Calculated properties

a-HfO$_2$ functionalized with OH at 6.7 groups/nm², Hf atom (bonded to 4 I, and to 2 O of the surface) of intact adsorbed HfI4, at a coverage of 0.84/nm² by r2SCAN ΔSCF on r2SCAN+rVV10 geometries (remark: not checked against measurements; one small patch, and a learned potential made the glass; less sure for a transition metal in a compound) => hafnium 4f7/2 core-electron binding energy shift (ΔCEBE) from Hf bonded to 4 I in gaseous HfI$_4$ -1.90 eV, initial-state Hf 4f7/2 chemical shift referenced to Hf bonded to 4 I atoms in the free HfI$_4$ molecule -1.15 eV, final-state component ΔE$_{final}$ of the Hf 4f7/2 shift from Hf bonded to 4 I in HfI$_4$ gas -0.75 eV